Computed values

When CdZn₅SSe₅ [Cm] is calculated with AM05, the ΔEf is -0.65 eV per atom.
We ran DFT (LDA) on ZnPd₂Cu [Fm3̄m] and found that its ΔEf is -0.40 eV per atom.